* cubic spinel cadmium dichromium tetraoxide: revTPSS theoretical bandgap 1.43 eV